First-principles data

When a Zn atom (neighbours O at 1.92, 1.99, 2.02 and 2.04 Å; H at 1.74 Å; nearest metal Zn at 2.82 Å; 1.74 Å from the defect) at interstitial H (charge 0; as H on metal; nearest metals Zn at 1.7 Å, Zn at 1.8 Å, Zn at 1.9 Å, Zn at 2.8 Å and Zn at 3.5 Å) in amorphous gallium-zinc oxide (1:2 Ga:Zn) is calculated with LAK on r2SCAN geometries (remark: a learned potential made the glass; the structure isn't a minimum in HSE06; this form is never the stable one in HSE06), the site-projected s spin magnetisation (PAW sphere) is -0.008 electrons, the p contribution to the atom's net spin in its projector augmented-wave (PAW) sphere is -0.007 electrons and the d contribution to the atomic spin moment inside the PAW sphere is 0.059 electrons.
When a Zn atom (neighbours O at 1.89, 1.90 and 1.95 Å; H at 1.74 Å; nearest metal Zn at 2.70 Å; 1.74 Å from the defect) at interstitial H (charge 0; as H on metal; nearest metals Zn at 1.7 Å, Zn at 1.9 Å, In at 2.1 Å, In at 2.7 Å and Zn at 3.1 Å) in amorphous indium-zinc oxide (1:3 In:Zn) is calculated with DFT-r2SCAN (remark: a learned potential made the glass; the structure isn't a minimum in HSE06; this form is never the stable one in HSE06), the site-projected s spin magnetisation (PAW sphere) is -0.006 electrons, the p contribution to the atom's net spin in its projector augmented-wave (PAW) sphere is 0.015 electrons and the d contribution to the atomic spin moment inside the PAW sphere is 0.045 electrons.
We ran DFT-r2SCAN on an In atom (neighbours O at 2.12, 2.14, 2.16, 2.18, 2.26 and 2.42 Å; nearest metal In at 3.16 Å; 4.45 Å from the defect) at an O vacancy (charge +1; the missing O was bonded to 1 In, 1 Ga and 1 Zn; nearest metals In at 1.8 Å, Zn at 2.1 Å, Ga at 2.8 Å, In at 3.0 Å and Ga at 3.3 Å) in underdense amorphous InGaZnO4 of density 5.24 g/cm³ (remark: a learned potential made the glass; this form is never the stable one in HSE06) and found that its site-projected s spin magnetisation (PAW sphere) is 0.003 electrons, its p contribution to the atom's net spin in its projector augmented-wave (PAW) sphere is 0.000 electrons and its d contribution to the atomic spin moment inside the PAW sphere is 0.000 electrons.
We ran LAK on r2SCAN geometries on an In atom (neighbours O at 2.04, 2.13, 2.13, 2.15 and 2.16 Å; nearest metal Ga at 3.01 Å; 4.63 Å from the defect) at an O vacancy (charge +1; the missing O was bonded to 3 Ga; nearest metals Ga at 1.8 Å, Ga at 2.0 Å, Ga at 2.2 Å, In at 3.3 Å and Ga at 3.4 Å) in amorphous indium-gallium oxide (1:2 In:Ga) (remark: a learned potential made the glass; this form is never the stable one in HSE06) and found that its site-projected s spin magnetisation (PAW sphere) is 0.002 electrons, its p contribution to the atom's net spin in its projector augmented-wave (PAW) sphere is 0.002 electrons and its d contribution to the atomic spin moment inside the PAW sphere is 0.001 electrons.
When a Ga atom (neighbours O at 1.82, 1.83, 1.87 and 1.87 Å; nearest metal Ga at 3.05 Å; 4.28 Å from the defect) at an O vacancy holding one H (charge 0; as H on metal; the missing O was bonded to 3 Ga; nearest metals Ga at 1.7 Å, Ga at 2.2 Å, Ga at 2.3 Å, Zn at 3.2 Å and Ga at 3.5 Å) in amorphous Ga-Zn oxide (Ga:Zn = 5:1) is calculated with HSE06 on r2SCAN geometries (remark: a learned potential made the glass; this form is never the stable one in HSE06), the site-projected s spin magnetisation (PAW sphere) is 0.004 electrons, the p contribution to the atom's net spin in its projector augmented-wave (PAW) sphere is 0.003 electrons and the d contribution to the atomic spin moment inside the PAW sphere is 0.001 electrons.
When an In atom (neighbours O at 2.07, 2.12, 2.17, 2.27 and 2.30 Å; nearest metal Ga at 3.10 Å; 4.79 Å from the defect) at an O vacancy (charge +1; the missing O was bonded to 2 In and 1 Ga; nearest metals Ga at 1.8 Å, In at 2.5 Å, In at 2.6 Å, Ga at 2.9 Å and In at 3.6 Å) in amorphous indium-gallium oxide (3:1 In:Ga) is calculated with LAK on r2SCAN geometries (remark: a learned potential made the glass; it may ionize in a larger cell; this form is never the stable one in HSE06), the site-projected s spin magnetisation (PAW sphere) is 0.001 electrons, the p contribution to the atom's net spin in its projector augmented-wave (PAW) sphere is 0.000 electrons and the d contribution to the atomic spin moment inside the PAW sphere is 0.001 electrons.
We ran LAK on r2SCAN geometries on a Ga atom (neighbours O at 1.85, 1.86 and 1.90 Å; nearest metal Zn at 3.08 Å; 2.06 Å from the defect) with the most spin in its sphere at an O vacancy (charge +1; the missing O was bonded to 1 In, 1 Ga and 1 Zn; nearest metals Ga at 2.1 Å, In at 2.1 Å, Zn at 2.5 Å, Zn at 3.2 Å and Ga at 3.4 Å) in non-crystalline In–Ga–Zn oxide with [In]:[Ga]:[Zn] = 1:3:6 (remark: a learned potential made the glass; this form is never the stable one in HSE06) and found that its site-projected s spin magnetisation (PAW sphere) is 0.132 electrons, its p contribution to the atom's net spin in its projector augmented-wave (PAW) sphere is 0.104 electrons and its d contribution to the atomic spin moment inside the PAW sphere is -0.001 electrons.
When a Ga atom (neighbours O at 1.89, 1.89, 1.92, 2.01 and 2.02 Å; H at 2.14 Å; nearest metal Ga at 2.91 Å; 2.14 Å from the defect) at interstitial H (charge 0; as H on metal; nearest metals Zn at 2.0 Å, Ga at 2.1 Å, Ga at 2.6 Å, Ga at 2.9 Å and Ga at 3.2 Å) in non-crystalline In–Ga–Zn oxide with [In]:[Ga]:[Zn] = 1:4:1 is calculated with LAK on r2SCAN geometries (remark: a learned potential made the glass; this form is never the stable one in HSE06), the site-projected s spin magnetisation (PAW sphere) is -0.005 electrons, the p contribution to the atom's net spin in its projector augmented-wave (PAW) sphere is -0.006 electrons and the d contribution to the atomic spin moment inside the PAW sphere is 0.006 electrons.
When an O atom (neighbours Ga at 1.89 Å (which has 5 O), In at 2.15 Å (4 O), In at 2.22 Å (6 O); 3.09 Å from the defect) at an O vacancy (charge +1; the missing O was bonded to 1 In, 1 Ga and 1 Zn; nearest metals Ga at 1.7 Å, In at 2.0 Å, Zn at 2.3 Å, In at 3.2 Å and Zn at 3.4 Å) in non-crystalline In–Ga–Zn oxide with [In]:[Ga]:[Zn] = 4:2:3 is calculated with DFT-r2SCAN (remark: a learned potential made the glass; this form is never the stable one in HSE06), the site-projected s spin magnetisation (PAW sphere) is 0.006 electrons and the p contribution to the atom's net spin in its projector augmented-wave (PAW) sphere is 0.087 electrons.
We ran LAK on r2SCAN geometries on an O atom (neighbours Zn at 1.98 Å (which has 4 O), In at 2.11 Å (4 O), In at 2.19 Å (4 O), In at 2.31 Å (6 O); 2.42 Å from the defect) at an O vacancy (charge +1; the missing O was bonded to 3 In; nearest metals In at 2.0 Å, In at 2.0 Å, In at 2.3 Å, Zn at 3.4 Å and Zn at 3.5 Å) in amorphous In-Zn oxide (In:Zn = 5:1) (remark: a learned potential made the glass; it may ionize in a larger cell; this form is never the stable one in HSE06) and found that its site-projected s spin magnetisation (PAW sphere) is 0.011 electrons and its p contribution to the atom's net spin in its projector augmented-wave (PAW) sphere is 0.067 electrons.
We ran LAK on r2SCAN geometries on an O atom (neighbours Zn at 1.90 Å (which has 4 O), Zn at 1.94 Å (4 O), In at 2.08 Å (4 O); 3.11 Å from the defect) at an O vacancy (charge +1; the missing O was bonded to 3 In; nearest metals In at 2.1 Å, In at 2.2 Å, In at 2.6 Å, In at 3.3 Å and Zn at 3.5 Å) in non-crystalline In–Ga–Zn oxide with [In]:[Ga]:[Zn] = 2:1:2 (remark: a learned potential made the glass; this form is never the stable one in HSE06) and found that its site-projected s spin magnetisation (PAW sphere) is 0.005 electrons and its p contribution to the atom's net spin in its projector augmented-wave (PAW) sphere is 0.052 electrons.
We ran LAK on r2SCAN geometries on a Zn atom (neighbours O at 1.92, 1.92, 1.96 and 2.00 Å; nearest metal Zn at 2.80 Å; 2.57 Å from the defect) at an O vacancy (charge +1; the missing O was bonded to 2 In, 1 Ga and 1 Zn; nearest metals In at 1.7 Å, Ga at 1.8 Å, Zn at 2.6 Å, In at 2.6 Å and Ga at 3.7 Å) in amorphous In-Ga-Zn oxide (In:Ga:Zn = 1:3:2) (remark: a learned potential made the glass; this form is never the stable one in HSE06) and found that its site-projected s spin magnetisation (PAW sphere) is -0.003 electrons, its p contribution to the atom's net spin in its projector augmented-wave (PAW) sphere is -0.003 electrons and its d contribution to the atomic spin moment inside the PAW sphere is 0.005 electrons.
When an In atom (neighbours O at 2.09, 2.10, 2.12, 2.16 and 2.24 Å; nearest metal In at 3.16 Å; 5.02 Å from the defect) at an O vacancy holding one H (charge 0; as H on metal; the missing O was bonded to 2 In and 1 Ga; nearest metals In at 1.9 Å, In at 2.0 Å, Ga at 2.7 Å, In at 3.4 Å and In at 3.6 Å) in amorphous indium-gallium oxide (2:1 In:Ga) is calculated with HSE06 on r2SCAN geometries (remark: a learned potential made the glass; it may ionize in a larger cell; this form is never the stable one in HSE06), the site-projected s spin magnetisation (PAW sphere) is 0.004 electrons, the p contribution to the atom's net spin in its projector augmented-wave (PAW) sphere is 0.002 electrons and the d contribution to the atomic spin moment inside the PAW sphere is 0.001 electrons.
We ran LAK on r2SCAN geometries on an In atom (neighbours O at 2.10, 2.11, 2.14, 2.16, 2.31 and 2.37 Å; nearest metal In at 2.99 Å; 4.02 Å from the defect) at an O vacancy holding one H (charge 0; as H on metal; the missing O was bonded to 2 In, 1 Ga and 1 Zn; nearest metals In at 1.9 Å, In at 2.0 Å, In at 2.6 Å, In at 2.8 Å and Ga at 3.4 Å) in non-crystalline In–Ga–Zn oxide with [In]:[Ga]:[Zn] = 2:3:1 (remark: a learned potential made the glass; this form is never the stable one in HSE06) and found that its site-projected s spin magnetisation (PAW sphere) is 0.002 electrons, its p contribution to the atom's net spin in its projector augmented-wave (PAW) sphere is 0.000 electrons and its d contribution to the atomic spin moment inside the PAW sphere is 0.000 electrons.
We ran LAK on r2SCAN geometries on a Ga atom (neighbours O at 1.86, 1.88, 1.93 and 1.97 Å; nearest metal Ga at 2.77 Å; 2.04 Å from the defect) at an O vacancy (charge +1; the missing O was bonded to 2 Ga and 2 Zn; nearest metals Ga at 1.8 Å, Ga at 2.0 Å, Zn at 2.5 Å, Zn at 2.5 Å and Zn at 2.8 Å) in amorphous gallium-zinc oxide (2:1 Ga:Zn) (remark: a learned potential made the glass; this form is never the stable one in HSE06) and found that its site-projected s spin magnetisation (PAW sphere) is 0.035 electrons, its p contribution to the atom's net spin in its projector augmented-wave (PAW) sphere is 0.036 electrons and its d contribution to the atomic spin moment inside the PAW sphere is 0.011 electrons.
When an O atom (neighbours Ga at 1.83 Å (which has 4 O), In at 2.20 Å (6 O), In at 2.27 Å (6 O); H at 2.10 Å; 2.1 Å from the defect) at interstitial H (charge 0; as H on metal; nearest metals In at 2.3 Å, Ga at 2.3 Å, In at 2.4 Å, Ga at 2.4 Å and Ga at 2.9 Å) in non-crystalline In–Ga–Zn oxide with [In]:[Ga]:[Zn] = 2:2:1 is calculated with HSE06 on r2SCAN geometries (remark: a learned potential made the glass; this form is never the stable one in HSE06), the site-projected s spin magnetisation (PAW sphere) is 0.008 electrons and the p contribution to the atom's net spin in its projector augmented-wave (PAW) sphere is 0.103 electrons.
When an O atom (neighbours Zn at 1.92 Å (which has 4 O), Zn at 1.95 Å (4 O), In at 2.20 Å (5 O), In at 2.28 Å (5 O); 2.63 Å from the defect) at an O vacancy holding two H (charge +1; as two H on metals; the missing O was bonded to 1 In, 1 Ga and 2 Zn; nearest metals In at 1.8 Å, Zn at 2.2 Å, Zn at 2.2 Å, Ga at 2.3 Å and Zn at 3.5 Å) in amorphous In-Ga-Zn oxide (In:Ga:Zn = 2:1:1) is calculated with HSE06 on r2SCAN geometries (remark: a learned potential made the glass; the structure isn't a minimum in HSE06; this form is never the stable one in HSE06), the site-projected s spin magnetisation (PAW sphere) is 0.002 electrons and the p contribution to the atom's net spin in its projector augmented-wave (PAW) sphere is 0.061 electrons.
When an O atom (neighbours Ga at 1.83 Å (which has 4 O), Ga at 1.90 Å (4 O), Zn at 1.92 Å (3 O); 2.69 Å from the defect) at an O vacancy holding two H (charge +1; as two H on metals; the missing O was bonded to 1 Ga and 2 Zn; nearest metals Ga at 1.9 Å, Zn at 2.0 Å, Zn at 2.2 Å, Zn at 3.2 Å and Ga at 3.3 Å) in non-crystalline In–Ga–Zn oxide with [In]:[Ga]:[Zn] = 1:1:2 is calculated with HSE06 on r2SCAN geometries (remark: a learned potential made the glass; the structure isn't a minimum in HSE06; this form is never the stable one in HSE06), the site-projected s spin magnetisation (PAW sphere) is 0.001 electrons and the p contribution to the atom's net spin in its projector augmented-wave (PAW) sphere is 0.067 electrons.
When an H atom (neighbours Ga at 1.57 Å (which has 3 O), In at 2.10 Å (5 O); nearest O at 2.56 and 2.56 Å) at an O vacancy holding one H (charge 0; as H on metal; the missing O was bonded to 1 In and 2 Ga; nearest metals Ga at 1.8 Å, In at 2.1 Å, Ga at 2.7 Å, Ga at 3.5 Å and Ga at 3.6 Å) in amorphous In-Ga oxide (In:Ga = 1:5) is calculated with HSE06 on r2SCAN geometries (remark: a learned potential made the glass; it may ionize in a larger cell; this form is never the stable one in HSE06), the site-projected s spin magnetisation (PAW sphere) is 0.003 electrons.
We ran LAK on r2SCAN geometries on a Zn atom (neighbours O at 1.95, 1.97, 2.02 and 2.03 Å; H at 1.68 Å; nearest metal Zn at 2.84 Å; 1.68 Å from the defect) at interstitial H (charge 0; as H on metal; nearest metals Zn at 1.7 Å, In at 2.4 Å, Zn at 2.8 Å, In at 2.9 Å and Zn at 3.1 Å) in amorphous In-Zn oxide (In:Zn = 1:2) (remark: a learned potential made the glass; the structure isn't a minimum in HSE06; this form is never the stable one in HSE06) and found that its site-projected s spin magnetisation (PAW sphere) is -0.016 electrons, its p contribution to the atom's net spin in its projector augmented-wave (PAW) sphere is -0.009 electrons and its d contribution to the atomic spin moment inside the PAW sphere is 0.122 electrons.
When an In atom (neighbours O at 2.05, 2.09, 2.12, 2.32, 2.38 and 2.48 Å; nearest metal Zn at 3.13 Å; 4.02 Å from the defect) at an O vacancy (charge +1; the missing O was bonded to 1 In, 1 Ga and 2 Zn; nearest metals Ga at 1.8 Å, In at 2.0 Å, Zn at 2.6 Å, Zn at 2.8 Å and Zn at 2.9 Å) in non-crystalline In–Ga–Zn oxide with [In]:[Ga]:[Zn] = 3:1:2 is calculated with HSE06 on r2SCAN geometries (remark: a learned potential made the glass; the structure isn't a minimum in HSE06; this form is never the stable one in HSE06), the site-projected s spin magnetisation (PAW sphere) is 0.003 electrons, the p contribution to the atom's net spin in its projector augmented-wave (PAW) sphere is 0.003 electrons and the d contribution to the atomic spin moment inside the PAW sphere is 0.002 electrons.
We ran LAK on r2SCAN geometries on an O atom (neighbours Ga at 1.80 Å (which has 4 O), Ga at 1.86 Å (4 O), Zn at 2.00 Å (4 O); 2.24 Å from the defect) at an O vacancy (charge +1; the missing O was bonded to 1 Ga and 2 Zn; nearest metals Zn at 1.6 Å, Zn at 2.0 Å, Ga at 2.8 Å, Ga at 3.2 Å and Ga at 3.4 Å) in amorphous Ga-Zn oxide (Ga:Zn = 1:1) (remark: a learned potential made the glass; this form is never the stable one in HSE06) and found that its site-projected s spin magnetisation (PAW sphere) is 0.006 electrons and its p contribution to the atom's net spin in its projector augmented-wave (PAW) sphere is 0.039 electrons.
We ran DFT-r2SCAN on a Zn atom (neighbours O at 1.95, 1.98, 1.99 and 2.00 Å; nearest metal Zn at 2.77 Å; 3.06 Å from the defect) at interstitial H (charge 0; as H on metal; nearest metals Zn at 1.7 Å, Zn at 1.7 Å, Zn at 2.5 Å, Zn at 2.9 Å and Zn at 3.0 Å) in amorphous indium-zinc oxide (1:5 In:Zn) (remark: a learned potential made the glass; the structure isn't a minimum in HSE06; this form is never the stable one in HSE06) and found that its site-projected s spin magnetisation (PAW sphere) is -0.001 electrons, its p contribution to the atom's net spin in its projector augmented-wave (PAW) sphere is -0.002 electrons and its d contribution to the atomic spin moment inside the PAW sphere is 0.005 electrons.
We ran HSE06 on r2SCAN geometries on an In atom (neighbours O at 2.06, 2.08, 2.11 and 2.16 Å; nearest metal In at 3.32 Å; 4.98 Å from the defect) at an O vacancy (charge +1; the missing O was bonded to 4 In; nearest metals In at 2.0 Å, In at 2.2 Å, In at 2.3 Å, In at 2.7 Å and In at 3.4 Å) in amorphous In2O3 (remark: a learned potential made the glass; it may ionize in a larger cell; this form is never the stable one in HSE06) and found that its site-projected s spin magnetisation (PAW sphere) is 0.005 electrons, its p contribution to the atom's net spin in its projector augmented-wave (PAW) sphere is 0.002 electrons and its d contribution to the atomic spin moment inside the PAW sphere is 0.000 electrons.
We ran LAK on r2SCAN geometries on a Zn atom (neighbours O at 1.94, 2.01, 2.02 and 2.07 Å; H at 1.72 Å; nearest metal Zn at 2.99 Å; 1.72 Å from the defect) at interstitial H (charge 0; as H on metal; nearest metals Zn at 1.7 Å, Zn at 2.4 Å, In at 2.8 Å, In at 3.1 Å and Zn at 3.2 Å) in amorphous indium-zinc oxide (2:1 In:Zn) (remark: a learned potential made the glass; the structure isn't a minimum in HSE06; this form is never the stable one in HSE06) and found that its site-projected s spin magnetisation (PAW sphere) is -0.007 electrons, its p contribution to the atom's net spin in its projector augmented-wave (PAW) sphere is 0.000 electrons and its d contribution to the atomic spin moment inside the PAW sphere is 0.080 electrons.
We ran LAK on r2SCAN geometries on an O atom (neighbours Ga at 1.93 Å (which has 4 O), In at 2.25 Å (6 O), Zn at 2.25 Å (5 O), In at 2.32 Å (5 O), In at 2.55 Å (6 O); 2.96 Å from the defect) at an O vacancy (charge +1; the missing O was bonded to 1 In, 1 Ga and 1 Zn; nearest metals In at 2.2 Å, Ga at 2.5 Å, Zn at 2.6 Å, Zn at 2.7 Å and In at 3.4 Å) in non-crystalline In–Ga–Zn oxide with [In]:[Ga]:[Zn] = 3:2:1 (remark: a learned potential made the glass; it may ionize in a larger cell; this form is never the stable one in HSE06) and found that its site-projected s spin magnetisation (PAW sphere) is 0.012 electrons and its p contribution to the atom's net spin in its projector augmented-wave (PAW) sphere is 0.025 electrons.
We ran HSE06 on r2SCAN geometries on a Zn atom (neighbours O at 1.89, 1.96, 2.05 and 2.11 Å; H at 1.77 Å; nearest metal In at 3.01 Å; 1.77 Å from the defect) at an O vacancy holding two H (charge +1; as two H on metals; the missing O was bonded to 2 In and 1 Zn; nearest metals Zn at 1.8 Å, In at 2.1 Å, In at 2.2 Å, In at 3.2 Å and In at 3.4 Å) in amorphous indium-zinc oxide (1:1 In:Zn) (remark: a learned potential made the glass; the structure isn't a minimum in HSE06; this form is never the stable one in HSE06) and found that its site-projected s spin magnetisation (PAW sphere) is -0.011 electrons, its p contribution to the atom's net spin in its projector augmented-wave (PAW) sphere is -0.005 electrons and its d contribution to the atomic spin moment inside the PAW sphere is 0.079 electrons.
We ran DFT-r2SCAN on an In atom (neighbours O at 2.12, 2.18, 2.19, 2.23, 2.25 and 2.30 Å; nearest metal Zn at 3.10 Å; 4.81 Å from the defect) at an O vacancy (charge +1; the missing O was bonded to 1 In and 3 Zn; nearest metals In at 2.1 Å, Zn at 2.2 Å, Zn at 2.5 Å, Zn at 2.7 Å and Zn at 3.3 Å) in non-crystalline In–Ga–Zn oxide with [In]:[Ga]:[Zn] = 3:1:1 (remark: a learned potential made the glass; it may ionize in a larger cell; this form is never the stable one in HSE06) and found that its site-projected s spin magnetisation (PAW sphere) is 0.006 electrons, its p contribution to the atom's net spin in its projector augmented-wave (PAW) sphere is 0.001 electrons and its d contribution to the atomic spin moment inside the PAW sphere is 0.000 electrons.
When a Ga atom (neighbours O at 1.88, 1.89, 1.95, 1.98 and 2.04 Å; nearest metal Ga at 2.84 Å; 3.56 Å from the defect) at an O vacancy (charge +1; the missing O was bonded to 3 Ga; nearest metals Ga at 1.8 Å, Ga at 1.8 Å, Ga at 1.9 Å, Ga at 3.4 Å and Ga at 3.5 Å) in non-crystalline Ga2O3 is calculated with LAK on r2SCAN geometries (remark: a learned potential made the glass; this form is never the stable one in HSE06), the site-projected s spin magnetisation (PAW sphere) is 0.002 electrons, the p contribution to the atom's net spin in its projector augmented-wave (PAW) sphere is 0.002 electrons and the d contribution to the atomic spin moment inside the PAW sphere is 0.001 electrons.